DFT results

1. amorphous InGaZnO4 (cooled at 3 K/ps), O atom (bonded to 1 In, 1 Ga and 1 Zn; 3.33 Å from the defect) at an O vacancy holding one H (charge -1; as H on metal; the missing O was bonded to 2 In and 1 Zn; nearest metals Zn at 1.4 Å, Ga at 1.5 Å, In at 2.4 Å, Zn at 2.9 Å and Zn at 3.5 Å): HSE06 on r2SCAN geometries (remark: such values missed their lab check; a learned potential made the glass; metals trap two of the electrons, and in HSE06 such forms are almost never as stable as charge +1) quadrupole coupling C_Q of ¹⁷O 5.44 MHz